2H-CuScO$_{2}$(11$\bar{2}$0) (slab thickness = 4.8 Å) was studied in DFT (PBE), where its conduction band minimum below the vacuum level equals 1.81 eV.